DFT results

Si(100)-(2×1):H,OH with one of each on every dimer and all OH along the same edge of the row, adsorbed atomic S, θ = 0.85 nm⁻²
functional: r2SCAN on r2SCAN+rVV10 geometries
remark: a bond of the surface opens
ΔE$_{vac}$ relative to the adsorbate-free surface: 0.13 eV

bare, unpassivated ($\bar{1}$11) surface of the monoclinic polymorph of HfO$_2$, intact adsorbed InMe3, θ = 0.76 nm⁻²
functional: r2SCAN on r2SCAN+rVV10 geometries
ΔE$_{vac}$ relative to the adsorbate-free surface: -0.10 eV

(0001)-oriented β-Si$_3$N$_4$ with surface concentrations of 6.0 × 10¹⁴ NH$_2$/cm² and 6.0 × 10¹⁴ NH/cm², adsorbed product of the step N-H* + ZrCp(NMe2)3 → N-Zr(C5H5)(NMe2)2* + HNMe2, θ = 0.67 nm⁻²
functional: r2SCAN on r2SCAN+rVV10 geometries
remark: the product may have lower forms
ΔE$_{vac}$ relative to the adsorbate-free surface: 0.11 eV

dried amorphous SiO2, with strained, exposed Si and 1.4 free OH per nm², reacted HfCl4 (split into Cl3Hf (on O) and Cl (on Si)), coverage 0.69 per nm²
functional: r2SCAN on r2SCAN+rVV10 geometries
remark: one small patch, and a learned potential made the glass; the surface is metastable, as it has a lower form; other products may be lower
ΔE$_{vac}$ relative to the adsorbate-free surface: -0.02 eV